{"formula": "Ac₂CoSnO₆", "sg": "C2/m", "case": "neutral missing Ac atom (v_{Ac}), 30-atom host supercell, chemical potentials taken from the elemental phases", "xc": "DFT (PBEsol)", "remark": "not the ground state", "formation energy E_f [eV]": 7.59}